- Pb atom adsorbed on divacancy-defective free-standing graphene, as adsorbed, periodic sheet model with 70 atoms: r2SCAN+rVV10 work function of the face carrying the atom 3.65 eV
- adlayer of EtCp on Ru(0001), cell cross-section 1.59 nm^2: rev-vdW-DF2 eΦ at an adsorbate coverage of 0.6 per nm² 4.48 eV, mean Bader charge per adsorbate at 0.6 per nm² -0.28 e, eΦ at an adsorbate coverage of 1.3 per nm² 4.08 eV, mean Bader charge per adsorbate at 1.3 per nm² -0.38 e, eΦ at an adsorbate coverage of 1.9 per nm² 3.76 eV, mean Bader charge per adsorbate at 1.9 per nm² -0.44 e
- an adlayer of atomic N on Si-terminated MnP-type RhSi(011) (axes b < a < c), 1.58 nm² cell: rev-vdW-DF2 (remark: the surface itself rearranges; lies above a mixture of thinner and denser layers in rev-vdW-DF2) eΦ at an adsorbate coverage of 2.5 per nm² 4.95 eV, mean Bader charge per adsorbate at 2.5 per nm² -1.74 e, eΦ at an adsorbate coverage of 5.1 per nm² 5.14 eV, mean Bader charge per adsorbate at 5.1 per nm² -1.76 e
- tetragonal WSi$_2$ (No. 139), unsupported 2.27-nm-thick nanosheet with (110) faces, made, number of atomic layers N = 10: DFT-r2SCAN (remark: this method missed its lab check on elements' work functions) workfunction ϕ 4.17 eV
- NH$_2$* on Ni-terminated δ-Ni$_2$Si(100) (b < a < c), cell cross-section 1.05 nm^2: rev-vdW-DF2 (remark: the surface itself rearranges; at best metastable in rev-vdW-DF2; a forced packing, past saturation) eΦ at an adsorbate coverage of 15.3 per nm² 3.36 eV, mean Bader charge per adsorbate at 15.3 per nm² -0.59 e
- NiAl(110) surface carrying 4.3 adsorbed sulfur atoms per nm², with no adsorbates beforehand, 0.92 nm^2 surface supercell: RPBE//r2SCAN+rVV10 (remark: r2SCAN+rVV10 missed its lab check on level shifts) electronic work function 4.89 eV, shift in work function (ΔΦ) caused by the surface modification 0.27 eV
- cubic NiSi$_2$ (No. 225), unsupported 1.24-nm-thick nanosheet with (111) faces, made, 12-atomic-layer slab, Si-terminated on both sides, unrelaxed spacing of 0.78 Å to the subsurface Ni layer, ordered Cl adlayer of 8 atoms/nm² on the top surface: DFT-r2SCAN (remark: this method missed its lab check on elements' work functions) work function Φ averaged over both faces 5.08 eV
- originally bare cubic-phase TaN(100) in which 2.6 N per nm² were replaced by 3 F apiece, 0.77 nm^2 surface supercell: RPBE//r2SCAN+rVV10 (remark: r2SCAN+rVV10's magnetism here may be an artefact; the starting surface has a lower form) electronic work function 5.13 eV, shift in work function (ΔΦ) caused by the surface modification 2.19 eV
- isolated Mo atom on free-standing Stone-Wales-defected graphene, as adsorbed, periodic sheet model with 72 atoms: r2SCAN+rVV10 work function of the face carrying the atom 4.17 eV
- pseudomorphic Pt on clean MgO(100), overlayer coverage Θ = 1 monolayer: r2SCAN+rVV10 electronic work function (EWF) 5.37 eV, min. distance, first deposited layer to substrate oxygen atoms 2.27 Å, atoms-in-molecules (AIM) charge per atom of the first layer -0.19 e, magnitude of the topmost atomic layer's Hirshfeld magnetic moment per atom (spin only) 0.81 μB, E$_d$ − E$_F$ of the surface layer -1.83 eV
- PF$_3$-covered Co(0001), cell cross-section 0.85 nm^2: rev-vdW-DF2 (remark: at best metastable in rev-vdW-DF2; a forced packing, past saturation) eΦ at an adsorbate coverage of 7.1 per nm² 5.73 eV, mean Bader charge per adsorbate at 7.1 per nm² -0.11 e
- pseudomorphic Ru/Rh(100), 2 ML: r2SCAN+rVV10 electronic work function (EWF) 4.92 eV, min. distance, first deposited layer to substrate rhodium atoms 2.71 Å, atoms-in-molecules (AIM) charge per atom of the first layer 0.15 e, magnitude of the topmost atomic layer's Hirshfeld magnetic moment per atom (spin only) 0.00 μB, E$_d$ − E$_F$ of the surface layer -1.49 eV